{"compound": "α-zinc pyrovanadate", "method": "r2SCAN meta-GGA", "ε∞": 4.15, "min ω_opt(Γ) [1/cm]": 74, "highest zone-centre vibrational frequency including the LO shift [1/cm]": 997, "lowest polar phonon frequency [1/cm]": 152, "static birefringence Δn(0)": 0.29}
{"compound": "AgZnInTe3", "space_group": "Cm", "method": "HSE06 hybrid DFT", "total magnetic moment per atom [μB/atom]": 0.00}
{"compound": "Gd3In5O12", "space_group": "Ia-3d", "method": "r2SCAN meta-GGA", "E_form [eV/atom]": -2.47}
{"compound": "SmCuIn2", "space_group": "Cmcm", "method": "r²SCAN, quasi-harmonic to first order", "mean linear thermal expansion coefficient at 300 K from r2SCAN [ppm/K]": 16.49, "mean αL (r²SCAN, 300–1000 K) [ppm/K]": 16.9, "average Grüneisen parameter at 300 K (r2SCAN)": 1.95, "r2SCAN thermal pressure coefficient at 300 K [MPa/K]": 3.62}
{"compound": "V2SiC", "space_group": "P63/mmc", "method": "r2SCAN meta-GGA", "K0 [GPa]": 220}
{"compound": "ScTi5N4", "space_group": "C2/m", "system": "(11-2) surface", "method": "r2SCAN meta-GGA", "surface energy per unit area [J/m²]": 1.72}
{"compound": "Ho3GaO6", "space_group": "Cmc21", "method": "r²SCANh, of the electrons alone, at long wavelengths", "birefringence": 0.038, "index of refraction (n)": 1.929}
{"compound": "MgCd2S3", "space_group": "Cmc21", "method": "HSE06 hybrid DFT", "E_form [eV/atom]": -1.04}
{"compound": "Ag2Zn2Mo3O12", "space_group": "P1", "method": "HSE06, of the electrons alone, at long wavelengths", "birefringence": 0.056, "index of refraction (n)": 1.892}
{"compound": "AgMg2AlTe4", "space_group": "I-42m", "method": "r²SCANh", "total magnetic moment per atom [μB/atom]": 0.00}
{"compound": "Ni3PtSi4", "space_group": "P21/m", "method": "r2SCAN meta-GGA", "lowest principal value of ρe-ph at 300 K from the r2SCAN functional [μΩ cm]": 14.04}
{"compound": "magnesium orthogermanate", "space_group": "Fd-3m", "method": "HSE06 hybrid DFT", "lattice thermal conductivity κa at 300 K (Boltzmann transport, HSE06 hybrid functional) [W m⁻¹ K⁻¹]": 31.18, "BTE-calculated LTC along the b axis at 300 K using HSE06 [W m⁻¹ K⁻¹]": 31.18, "c-axis κl at T = 300 K obtained by solving the BTE at the HSE06 level [W m⁻¹ K⁻¹]": 31.18, "Λ50 at 300 K (phonon BTE, HSE06) [nm]": 110.5, "mean phonon thermal conductivity κph at 300 K for isotopically pure material (Boltzmann transport, HSE06) [W m⁻¹ K⁻¹]": 32.39, "four-phonon scattering fraction for heat-carrying phonons at 300 K (BTE, HSE06) [%]": 2.6}
{"compound": "ordered Mg0.75Zn0.25O", "space_group": "Pm-3m", "method": "first-order quasi-harmonic phonons in HSE06 (with r²SCAN's k-mesh correction)", "vibrationally corrected HSE06 volume V at T = 300 K [A^3/atom]": 9.57, "fraction of the positive contribution to thermal expansion canceled by modes with negative Grüneisen parameters at 300 K (HSE06) [%]": 0.00}
{"compound": "ZrGa4C4", "space_group": "P-3m1", "method": "r2SCAN meta-GGA", "G-modulus [GPa]": 118, "Young's modulus [GPa]": 284}
{"compound": "PdSeS", "space_group": "P212121", "method": "HSE06+D3", "total magnetic moment per atom [μB/atom]": 0.00}
{"compound": "sulfuryl azide fluoride", "space_group": "P212121", "method": "r²SCAN+rVV10", "mass per unit volume [g/cm3]": 2.07, "ΔE vs. competing phases [meV/atom]": 353, "cohesive energy [eV/atom]": 3.93}
{"compound": "SrMg2Ag4", "space_group": "I4/mmm", "method": "r2SCAN meta-GGA", "mass per unit volume [g/cm3]": 6.33, "ΔE vs. competing phases [meV/atom]": 17, "cohesive energy [eV/atom]": 2.61, "density of states at the Fermi level [per eV per atom]": 0.38}
{"compound": "Sr2Pd3Sb4", "space_group": "I4/mmm", "method": "r2SCAN meta-GGA", "E_form [eV/atom]": -0.83}
{"compound": "YMoO3", "space_group": "Pnma", "method": "r²SCAN+U+rVV10, with HSE06's ε∞", "ε(0)": 18.1}
{"compound": "Ag2CdGeTe4", "space_group": "I-4", "method": "AMSET without the carriers' screening of phonons (r²SCAN's bands fitted to HSE06's, with spin-orbit coupling)", "Seebeck coefficient calculated with AMSET at 600 K and a hole concentration of 10¹⁹ cm⁻³ [uV/K]": 369, "1/τ_POP (holes, pure crystal, 600 K) [per ps]": 53.4, "ratio of POP to total scattering rate for holes in the pristine crystal at T = 600 K [%]": 87, "hole conductivity σp from AMSET (10¹⁹ holes/cm³, 600 K) [S/cm]": 66}
{"compound": "Sr2PdO3", "space_group": "Immm", "method": "HSE06 hybrid DFT", "E_form [eV/atom]": -2.13}
{"compound": "CaYCo4", "space_group": "F-43m", "method": "r2SCAN meta-GGA", "maximum magnetic moment on an individual atom [Bohr magnetons]": 1.68, "net magnetization [T]": 0.62, "spin polarization ratio at the Fermi energy (absolute value) [%]": 81}
{"compound": "ecandrewsite (zinc metatitanate)", "method": "Boltzmann equation in r²SCAN", "off-diagonal fraction κOD/κL at 300 K (BTE, r2SCAN) [%]": 9.00, "κL,max/κL,min at 300 K (r2SCAN, BTE)": 1.23, "smallest eigenvalue of the κL tensor at 300 K (r2SCAN-BTE) [W m⁻¹ K⁻¹]": 5.23, "mean ratio of phonon line width to phonon frequency at 300 K (DFT-BTE, r2SCAN) [%]": 3.20, "orientationally averaged κ_lat at 300 K from r2SCAN [W m⁻¹ K⁻¹]": 6}
{"compound": "Cu2ZnSiSe2S2", "space_group": "C2", "method": "r2SCAN meta-GGA", "mass per unit volume [g/cm3]": 4.73, "ΔE vs. competing phases [meV/atom]": 10, "cohesive energy [eV/atom]": 3.69}
{"compound": "Zr3AuO", "space_group": "Cmcm", "method": "r2SCAN meta-GGA", "remark": "without scattering by electrons; metallic, and in good metals electrons carry most of the heat; the lattice part leaves out scattering by electrons, so may be too high", "r2SCAN-BTE κl ∥ a at 300 K [W m⁻¹ K⁻¹]": 5.30, "BTE-calculated b-direction phonon thermal conductivity κph at 300 K in r2SCAN [W m⁻¹ K⁻¹]": 3.55, "lattice thermal conductivity κL in the c direction at 300 K from the phonon BTE with the r2SCAN functional [W m⁻¹ K⁻¹]": 4.12, "r2SCAN-BTE orientationally averaged lattice thermal conductivity at 300 K in the isotopically pure limit [W m⁻¹ K⁻¹]": 4.37, "largest eigenvalue of κ_lat (r2SCAN, phonon BTE, T = 300 K) [W m⁻¹ K⁻¹]": 5.30}
{"compound": "CdGaSbTe", "space_group": "R3m", "method": "AMSET without the carriers' screening of phonons (r²SCAN's bands fitted to HSE06's, with spin-orbit coupling)", "AMSET thermopower at n = 10¹⁹ cm⁻³ and T = 600 K [uV/K]": -96, "Fröhlich scattering rate for electrons in the pristine material at 600 K [per ps]": 15.0, "relative contribution of polar optical phonons to electron scattering in the pure crystal at 600 K [%]": 88}
{"compound": "Ba5SbI4", "space_group": "I4/m", "method": "r²SCAN+rVV10", "K0 [GPa]": 29}
{"compound": "lithium orthoarsenate", "space_group": "Pmn21", "method": "r2SCAN meta-GGA", "largest eigenvalue of κ_lat (r2SCAN, phonon BTE, T = 300 K) [W m⁻¹ K⁻¹]": 19.02}
{"compound": "ZrRh2Au", "space_group": "P4/mmm", "method": "r2SCAN meta-GGA", "remark": "the magnetic order is undecided", "total magnetic moment per atom [μB/atom]": 0.09}
{"compound": "Tl2Se5", "space_group": "C2/m", "system": "(110) surface", "method": "r2SCAN meta-GGA", "VBM depth below vacuum [eV]": 4.44}
{"compound": "wurtz-stannite Cu2CdSiSe4", "method": "DD-r²SCANH with spin-orbit coupling", "offset of the lowest direct gap above the band gap computed with DD-r²SCANH [eV]": 0.00}
{"compound": "NiTeO4", "space_group": "P21/c", "method": "HSE06 hybrid DFT", "remark": "without scattering by spins", "lattice thermal conductivity κa at 300 K (Boltzmann transport, HSE06 hybrid functional) [W m⁻¹ K⁻¹]": 14.98, "BTE-calculated LTC along the b axis at 300 K using HSE06 [W m⁻¹ K⁻¹]": 16.88, "c-axis κl at T = 300 K obtained by solving the BTE at the HSE06 level [W m⁻¹ K⁻¹]": 24.70, "mean phonon thermal conductivity κph at 300 K for isotopically pure material (Boltzmann transport, HSE06) [W m⁻¹ K⁻¹]": 19.97, "lattice thermal conductivity along the most conductive direction at 300 K from the Boltzmann transport equation with HSE06 [W m⁻¹ K⁻¹]": 26.54}